According to DFT-PBE, YHfCoNi (Pmc21) (uniaxial strain ε = +0.8% along [100]) has a DOS near EF (about ±0.2 eV) of 0.768 states/eV per atom, an energy relative to the unstrained structure of 0.098 meV/atom and a stress along the uniaxial loading direction (positive for tension) of 0.406 GPa.